First-principles data

DFT (PBEsol) run on MgAl3 (Cmmm), point defect V_Al^0 (next to 10 Al and 2 Mg), Al-rich limit, 32-atom supercell finished: energy of formation = 0.89 eV
WC run on cubic Laves phase CaAl2, point defect Al_Ca^0, Al-rich limit, 24-atom supercell finished: energy of formation = 0.62 eV
r2SCAN meta-GGA run on aktashite (Cu6Hg3As4S12), point defect V_As^0 (site 2 of 2), 25-atom cell, μ_i = μ_i(pure element) (remark: doubtful: it includes the strain energy of another functional's geometry) finished: energy of formation = 1.70 eV
BLYP run on PbBi2Te4 (R3m), point defect Cu_i^0, 28-atom cell, μ_i = μ_i(pure element) (remark: doubtful: it includes the strain energy of another functional's geometry) finished: energy of formation = 0.98 eV
DFT (PBEsol) run on InGa5P2As4 (P3m1), neutral Ga vacancy (site 2 of 5), 36-atom cell, from the pure elements (remark: doubtful) finished: energy of formation = 3.17 eV
PBE+D3(BJ) run on Mg2GeSiO6 (R3), point defect V_Mg^0 (site 1 of 2), 40-atom cell, μ_i = μ_i(pure element) (remark: doubtful: it includes the strain energy of another functional's geometry) finished: energy of formation = 8.87 eV
DFT-LDA run on cubic AlN (F-43m), point defect V_Al^0, Al-rich limit, 54-atom supercell (remark: doubtful: it includes the strain energy of another functional's geometry) finished: energy of formation = 9.82 eV
DFT (PBE) run on CaRuN2 (R3m), neutral N vacancy (4-fold site), 28-atom cell, from the pure elements finished: energy of formation = 0.56 eV
DFT (PBEsol) run on CdZn2Se3 (P63mc), neutral Zn vacancy (site 2 of 2), 48-atom cell, from the pure elements finished: energy of formation = 3.13 eV
PET-OMat-S (machine-learned potential) run on BiIn2GaO6 (R3), point defect V_In^0 (site 1 of 2), 30-atom cell, μ_i = μ_i(pure element) finished: energy of formation = 5.38 eV
r2SCAN meta-GGA run on B3NP2 (Imm2), point defect B_P^0, 30-atom cell, μ_i = μ_i(pure element) finished: energy of formation = 2.47 eV
PET-OMat-S (machine-learned potential) run on Cu4BN2Cl (P4/mmm), neutral N vacancy, 32-atom cell, from the pure elements finished: energy of formation = 2.09 eV
DFT-LDA run on LiGaAsI (R3m), point defect Ga_i^0, 28-atom cell, μ_i = μ_i(pure element) (remark: doubtful: it includes the strain energy of another functional's geometry) finished: energy of formation = 1.34 eV
SCAN run on Sn2Ge7Si (Cm), point defect Li_i^0, 30-atom cell, μ_i = μ_i(pure element) (remark: doubtful: it includes the strain energy of another functional's geometry) finished: energy of formation = -0.23 eV
MACE-MPA-0 (machine-learned potential) run on γ-Ge3N4 (Fd-3m), neutral Ge vacancy (6-fold site), 28-atom cell, Ge-rich finished: energy of formation = 6.32 eV
r2SCAN+D3(BJ) run on GaBSb2 (P-4m2), point defect Ga_B^0, 64-atom cell, μ_i = μ_i(pure element) (remark: doubtful: it includes the strain energy of another functional's geometry) finished: energy of formation = -1.85 eV